First-principles data

Calculations on Sc(TeO<sub>3</sub>)F (Pnna) (T = 300 K) with r2SCAN yield a lattice thermal conductivity within one 100 nm grain (a) of 2.4 W/(m K), a lattice thermal conductivity within one 100 nm grain (b) of 1.5 W/(m K) and a lattice thermal conductivity within one 100 nm grain (c) of 2.5 W/(m K).